First-principles data

At the harmonic transition-state theory on r2SCAN+rVV10//rev-vdW-DF2 level, the reaction CCCHCHCHCHCHO* + O* → CCCHCHCHCHCO* + OH* on the Cu(111) surface (remark: the same calculation in rev-vdW-DF2 missed its lab check on barriers) shows a 200 °C forward rate constant per site at unit coverages, log10(k/s⁻¹) of 0.0, a 300 °C forward rate constant per site at unit coverages, log10(k/s⁻¹) of 2.4, a 400 °C forward rate constant per site at unit coverages, log10(k/s⁻¹) of 4.0 and a log10 of the reverse reaction rate per site in s⁻¹ at unit coverages and 300 °C of 4.0. According to HSE06 on r2SCAN+rVV10 geometries, wurtzite AlN with Gd on 16.7% of the cation sites ((0001) film at -3% biaxial strain, one quasi-random Al40Gd8N48 cell, uniform polarization reversal through the layered hexagonal structure) (remark: 4f levels left out) has a calculated Eg (at the transition state) of 2.81 eV. At the r2SCAN+rVV10 level, the etch step (*F)3(*O)2(*OH)HfF → the surface without it + HfF4(g) (HfF4 leaving; once the site has reacted with 4 HF) on bare a-HfO2 slab (1.19 nm² cell) (remark: one patch of a glass that a learned potential made; the saddle covers only part of the step) shows a ΔZPE of the barrier of -0.05 eV. According to rev-vdW-DF2, adsorbed cyclo-C(CH)CHCHCHCH on the (211) surface of iridium (remark: this method missed its lab check) has a formation energy referenced to gas-phase CH4 and H2 of 4.70 eV. At the ωB97M-V/SMD//B3LYP-D4 level, H3O⁺-promoted hydrolysis of the Si–O bond of the SiGe oxide model cluster Si(OH)3-OGe(OH)3 in water (3 further explicit waters, etchant at 1 mol/L, associative path) (remark: this method missed its lab check; in ωB97M-V/SMD it lies below a neighboring minimum, so is no barrier from that side; probably too high, as the hydronium must stay beside the bond) shows a relative Gibbs energy of TS2 (hydrogen transfer, 25 °C, separated reactants as zero) of 73.6 kJ/mol and a G_rel of the 3rd TS (Si-O bond-breaking step, T = 25 °C, zero at isolated reactants) of 81.0 kJ/mol. At the rev-vdW-DF2 level, CH3C(CH)O adsorbed on Al/Co-terminated CoAl(110) shows a shortest C-Co distance (adsorbate C, surface Co) of 1.96 angstrom, a shortest C-Al distance (adsorbate C, surface Al) of 2.19 angstrom, a shortest O-Al distance (adsorbate O, surface Al) of 1.84 angstrom, a longest intra-adsorbate C-H bond length of 1.12 angstrom, a maximum C–C bond distance in the adsorbate of 1.50 angstrom and an intramolecular C–O bond length of the adsorbed species of 1.33 angstrom. At the GGA-PBEsol level, the P21/c monoclinic phase of Hf0.5Zr0.5O2 with Gd dopants on 12.5% of cation sites and Ta co-dopants on 12.5% (stress-free, one quasi-random Hf12Zr12Gd4Ta4O64 cell) shows a mean strain-clamped static permittivity, electronic plus ionic of 20.6, a lowest principal static κ at fixed strain of 16.5, a second-largest principal static permittivity at constant strain of 21.5 and a largest principal static relative permittivity ε^S of 23.7. At the r²SCAN level, interstitial O in amorphous InGaZnO4 (cooled at 270 K/ps) (at a site where it rests at charge 0 as a peroxide ion, with O bonded to Zn at 2.02 Å, Ga at 2.06 Å, and O bonded to Ga at 1.98 Å, Zn at 2.03 Å, Fermi level at the conduction band minimum, against ½O2) (remark: a learned potential made the glass; not checked against measurements, and a related check on crystals missed; one site in one model; includes a lasting rearrangement of the glass) shows an E_form, charge state 0 of 0.26 eV and an E_form, charge state -2 of -1.75 eV.